At the DFT (r2SCAN) level, TaCoRuPt (space group No. 47) shows a resistivity–mean free path product along the worst axis of 24.5 ×10⁻¹⁶ Ω m². According to r2SCAN shifted to the HSE06 gap, LiHgPu2O8 (space group Cmmm) has a calculated energy difference ΔE (absorption onset minus band gap) of 0.03 eV, a lowest photon energy with direct absorption coefficient α$_{dir}$ ≥ 10 μm⁻¹ of 0.74 eV, a 589 nm absorption coefficient due to k-conserving transitions of 11 per μm and a η$_{max}$ of an ideal 0.5 μm thick solar cell (direct transitions only) of 22.2 %. At the r2SCAN+rVV10 level, the 121Sb Mössbauer resonance in SbClF$_{10}$ (space group No. 57) shows an isomer shift at Sb nuclei (InSb standard) of 9.94 mm/s, a signed quadrupole coupling constant (QCC) of Sb of 2.47 mm/s, a V$_{zz}$(Sb) of -5.62 ×10²¹ V/m² and an EFG asymmetry parameter η at the Sb site of 0.21. At the DFT (r2SCAN) level, MgMn$_{3}$Ru$_{3}$P$_{4}$ (space group No. 187) shows a shortest Ru–P bond length of 2.34 Å, a shortest Mn–P bond length of 2.44 Å and a shortest Mg–P bond length of 2.75 Å. According to DFT (r2SCAN), Ca$_{2}$In$_{2}$Ga (space group No. 12) has a color coordinate L* of 81, a CIELAB a* of -1, a color parameter b* of 0.00 and a chroma in the CIE L*a*b* colour space of 1. In the lab, Zn2In2O5 (phase not stated) shows a band gap of 2.9 eV (3.6e+20 carriers per cm³). At the hybrid DFT (HSE06) level, Zn$_{2}$In$_{2}$O$_{5}$ (space group No. 160) shows a calculated band-gap energy of 2.46 eV. At the r2SCAN+rVV10 level, K3PmDy2Se6 (space group C2/m) shows a density-of-states mass of conduction electrons of 1.3 m_e, an electron effective density of states (Nc) at 300 K of 3.9e+19 per cm³, an energy separation to the next conduction band of 0.37 eV, an effective mass of holes of 0.70 m_e, a hole density-of-states effective mass of 1.3 m_e and a 300 K effective density of valence-band states N$_{V}$ of 3.9e+19 per cm³. According to DFT (r2SCAN), SrCa$_{2}$Mg$_{9}$ (space group No. 166) has a free-carrier plasma frequency of 4.49 eV, an RMS Fermi velocity of 6.11 ×10⁵ m/s, a ρλ of 16.4 ×10⁻¹⁶ Ω m², a minimum unscreened plasma frequency of 4.36 eV, a Drude plasma energy (maximum over directions) of 4.73 eV and a resistivity–mean free path product along the best axis of 15.3 ×10⁻¹⁶ Ω m². According to DFT (r2SCAN), Pd$_{3}$Zn$_{8}$ (space group No. 12) has an absorptive part of the interband relative permittivity at 0.5 eV of 85, an absorptive part of the interband relative permittivity at 0.75 eV of 56, an absorptive part of the interband relative permittivity at 1 eV of 28, an absorptive part of the interband relative permittivity at 1.25 eV of 17, an absorptive part of the interband relative permittivity at 1.5 eV of 16 and an absorptive part of the interband relative permittivity at 2 eV of 14. At the DFT (r2SCAN) level, AlTi$_{3}$N$_{4}$ (space group No. 221) shows a free-carrier plasma frequency of 6.62 eV, an RMS Fermi velocity of 6.52 ×10⁵ m/s and a ρλ of 7.59 ×10⁻¹⁶ Ω m². At the DFT (r2SCAN) level, Ru5IrGa6 (space group Immm) shows a Ru 4d partial density of states at the Fermi level per eV per Ru atom of 1.55, an Ir 5d partial density of states at the Fermi level per eV per Ir atom of 0.72, a Ga 4s partial density of states at the Fermi level per eV per Ga atom of 0.015 and a Ga 4p partial density of states at the Fermi level per eV per Ga atom of 0.11. According to DFT (r2SCAN), Ni$_{8}$Sn$_{2}$Sb (space group No. 71) has an absorptive part of the interband relative permittivity at 3 eV of 9.0 and an absorptive part of the interband relative permittivity at 5 eV of 9.2. At the DFT (r2SCAN) level, Zr$_{2}$Ni$_{3}$ (space group No. 64) shows an average QTAIM atomic volume of Zr of 14.7 Å^3 and an average QTAIM atomic volume of Ni of 15.5 Å^3. According to DFT (r2SCAN), Ba$_{5}$LaO$_{6}$ (space group No. 12) has a C$_{46}$ of 2.2 GPa. According to DFT (r2SCAN), La$_{2}$PtIn$_{8}$ (space group No. 123) has a density of states at the Fermi energy of 0.37 per eV per atom. At the r2SCAN+rVV10 level, thallium monosulfide (space group No. 166) (remark: metallic, and in good metals electrons carry most of the heat) shows a B/G of 3.57, a longitudinal wave speed c$_{L}$ of 2.93 km s⁻¹, a shear-wave speed c$_{s}$ of 1.33 km s⁻¹, a mean acoustic wave velocity of 1.49 km s⁻¹, a Debye temperature of 153 K and a theoretical minimum κ$_{L}$ of 0.37 W/m-K. According to DFT (r2SCAN), DyPtGe$_{2}$ (space group No. 71) has an average QTAIM atomic volume of Dy of 16.7 Å^3, an average QTAIM atomic volume of Pt of 22.9 Å^3 and an average QTAIM atomic volume of Ge of 18.6 Å^3. According to DFT (r2SCAN), La$_{2}$Pt$_{4}$Zn$_{3}$Sn (space group No. 115) has a DOS at E$_{F}$ with SOC of 0.54 per eV per atom. At the r2SCAN+rVV10 shifted to the HSE06 gap level, C$_{10}$H$_{6}$Cd$_{2}$O$_{10}$ (space group No. 15) shows a long-wavelength refractive index of 1.80, an ε$_{inf}$ of 3.26, a refractive index n (λ = 589 nm) of 1.85, a long-wavelength birefringence of 0.184, a birefringence at 589 nm of 0.222 and an Abbe number of 23. At the DFT (r2SCAN) level, KBaSbO$_{4}$ (space group No. 107) shows a number of electrons in occupied 3p states per K atom of 6.0, a potassium 3p band centre (filled states only, valence band top at zero) of -11.62 eV, a number of electrons in occupied 5p states per Ba atom of 5.9, a barium 5p band centre (filled states only, valence band top at zero) of -10.48 eV, a number of electrons in occupied 5s states per Sb atom of 0.7 and an antimony 5s band centre (filled states only, valence band top at zero) of -7.70 eV. According to DFT (r2SCAN), Sc3Ru4In (space group R-3m) has a C$_{11}$ of 249 GPa, a C$_{12}$ of 118 GPa, a C$_{13}$ of 111 GPa, a C$_{33}$ of 257 GPa, a C$_{44}$ of 72.0 GPa and a C$_{14}$ of 0.6 GPa. According to DFT (r2SCAN), Ca$_{6}$LaZn$_{2}$ (space group No. 12) (remark: metallic, and in good metals electrons carry most of the heat) has a B/G of 1.82, a longitudinal wave speed c$_{L}$ of 3.82 km s⁻¹, a shear-wave speed c$_{s}$ of 2.15 km s⁻¹, a mean acoustic wave velocity of 2.40 km s⁻¹, a Debye temperature of 219 K and a theoretical minimum κ$_{L}$ of 0.43 W/m-K. According to r2SCAN+rVV10, C$_{8}$H$_{8}$Cl$_{2}$CuN$_{4}$O$_{8}$ (space group No. 15) has a hole density-of-states effective mass of 10 m_e, a 300 K effective density of valence-band states N$_{V}$ of 8.2e+20 per cm³ and an energy separation to the next valence band of the same spin of 0.21 eV. According to DFT (r2SCAN), Sr2MgReN4 (space group P21/m) has a magnitude of the Re spin magnetic moment with spin-orbit coupling of 0.22 μB. At the DFT (r2SCAN) level, Zr$_{2}$CoNi (space group No. 11) shows a net magnetic moment μ of 0.00 Bohr magnetons per atom. According to DFT (r2SCAN), TiMnAu$_{4}$ (space group No. 123) has a density of states at the Fermi energy of 0.43 per eV per atom. According to r2SCAN shifted to the HSE06 gap, Na4Tl3AgO8 (space group C2/m) has a 589 nm refractive index along an indicatrix axis inclined at 5° to a of 2.27, an index of refraction at 589 nm almost perpendicular to the ab-plane of 2.61 and a real part of the refractive index for E ∥ b at 589 nm of 2.71. At the DFT (r2SCAN) level, Ca$_{5}$PbSe$_{6}$ (space group No. 12) shows a r2SCAN band gap without spin-orbit coupling of 2.69 eV. According to r2SCAN+rVV10, C$_{26}$H$_{28}$N$_{6}$O$_{4}$S$_{2}$ (space group No. 2) has a V$_{zz}$(S) of -19.8 ×10²¹ V/m², an EFG asymmetry parameter η at the S site of 0.33, a S quadrupolar coupling constant C$_{Q}$ (absolute value) of 33.3 MHz and a highest-frequency S NQR line of 17.0 MHz. At the DFT (r2SCAN) level, BaLaCuSi$_{3}$ (space group No. 69) shows a real part of the dielectric constant at a wavelength of 633 nm of 10 and an optical dielectric constant (imaginary part, 633 nm) of 15. At the DFT (r2SCAN) level, Li$_{2}$Cu$_{3}$(SeO$_{3}$)$_{2}$(SeO$_{4}$)$_{2}$ (space group No. 15) shows a shortest Se–O bond length of 1.64 Å, a shortest Cu–O bond length of 1.90 Å and a shortest Li–O bond length of 1.99 Å. According to r2SCAN+rVV10, La$_{4}$SiTe$_{2}$S (space group No. 10) has a C$_{46}$ of 22.5 GPa.